First-principles data

## FePd$_2$Se$_2$ in Ibam, -2.4% uniaxial strain parallel to [010]
HSE06 results
mean density of states in a window of roughly ±0.2 eV centred on E$_F$: 0.344 states/eV per atom
spin polarization P close to the Fermi level: 15.32 %
maximum spin magnetic moment on a single atom: 2.816 Bohr magnetons

## NbPt$_2$S$_4$Se$_2$ in C2/m, at a pressure of 1.5 GPa
GFN1-xTB (tight binding) results
mean density of states in a window of roughly ±0.2 eV centred on E$_F$: 0.740 states/eV per atom

## Zr8Mo in I4/mmm
HISS results
mean density of states in a window of roughly ±0.2 eV centred on E$_F$: 1.273 states/eV per atom

## Y$_3$Pt$_2$Au$_3$ in P$\bar{6}$2m
BEEF-vdW results
mean density of states in a window of roughly ±0.2 eV centred on E$_F$: 0.657 states/eV per atom

## AgRu in R$\bar{3}$m
PBEsol results
mean density of states in a window of roughly ±0.2 eV centred on E$_F$: 1.297 states/eV per atom
Fermi velocity averaged over the Fermi surface: 3.725 10⁵ m/s
relative energy vs. the P4/mmm polymorph: -104.9 meV atom⁻¹

## CdZnSSe in P2/m
SOGGA11 results
mean density of states in a window of roughly ±0.2 eV centred on E$_F$: 0.197 states/eV per atom

## La$_3$Zn$_2$Ga$_4$ in C2/m
vdW-DF2 results
mean density of states in a window of roughly ±0.2 eV centred on E$_F$: 0.637 states/eV per atom

## FeCo$_4$Ni in P6/mmm
HSE06 results
mean density of states in a window of roughly ±0.2 eV centred on E$_F$: 0.446 states/eV per atom
spin polarization P close to the Fermi level: -55.57 %
maximum spin magnetic moment on a single atom: 3.236 Bohr magnetons

## W$_3$Pd$_2$ in I4/mmm, +1% biaxial strain parallel to (110)
r2SCAN+SOC results
mean density of states in a window of roughly ±0.2 eV centred on E$_F$: 0.723 states/eV per atom

## GdPt$_3$Ge in P4mm
PBEsol+U results
mean density of states in a window of roughly ±0.2 eV centred on E$_F$: 0.416 states/eV per atom
spin polarization P close to the Fermi level: 1.39 %
maximum spin magnetic moment on a single atom: 6.903 Bohr magnetons

## Ta$_3$W$_2$ in I4/mmm
r2SCAN results
mean density of states in a window of roughly ±0.2 eV centred on E$_F$: 0.851 states/eV per atom
G$_{VRH}$: 59.79 GPa
isotropic Young's modulus in the Voigt–Reuss–Hill (VRH) scheme: 165.7 GPa
single-crystal elastic constant C11: 347.1 GPa
single-crystal elastic constant C12: 180.4 GPa
single-crystal elastic constant C13: 194.8 GPa
expt.: Ta0.6W0.4 (alloy, Im-3m): Young's modulus 290 GPa (polycrystal, powder metallurgy, read from smoothed curve)

## Au$_2$CuIn$_4$ in C2/m, at a pressure of 1 GPa
WC results
mean density of states in a window of roughly ±0.2 eV centred on E$_F$: 0.363 states/eV per atom

## Mo$_2$Fe$_3$Al in P4/mmm
OFR2 results
mean density of states in a window of roughly ±0.2 eV centred on E$_F$: 0.705 states/eV per atom
spin polarization P close to the Fermi level: 30.80 %
maximum spin magnetic moment on a single atom: 1.951 Bohr magnetons

## SrIn in Cmcm
PBEsol results
mean density of states in a window of roughly ±0.2 eV centred on E$_F$: 0.546 states/eV per atom
Fermi velocity averaged over the Fermi surface: 5.231 10⁵ m/s
G$_{VRH}$: 17.23 GPa
isotropic Young's modulus in the Voigt–Reuss–Hill (VRH) scheme: 43.11 GPa
relative energy vs. the R$\bar{3}$m polymorph: -114.7 meV atom⁻¹
ν$_{VRH}$: 0.251

## Cd$_6$Cu in R$\bar{3}$
PBEsol results
remark: doubtful: it relaxed to a cell whose proportions differ from the given one's by over 8%
mean density of states in a window of roughly ±0.2 eV centred on E$_F$: 0.340 states/eV per atom

## TaPt$_5$ in C2/m
SOGGA results
mean density of states in a window of roughly ±0.2 eV centred on E$_F$: 0.665 states/eV per atom